DFT results

Formula & Case & Functional & Remark & Shortest F–Ti interatomic distance involving the solute [angstrom] & Shortest F–Ru interatomic distance involving the solute [angstrom] & Bader partial charge of the F impurity atom [e] & V_Voronoi of the F solute [Å^3] \\
\hline
F at the Ru(0001)/TiN(001) coincidence interface & most stable site, one solute atom per 1.01 nm², matched at 16:11 surface cells, rotated by 4.3°, TiN strained by 3.1% and -0.2% & r2SCAN & an idealized interface, with no sites tried inside the TiN & 1.94 & 2.53 & -0.78 & 13.8 \\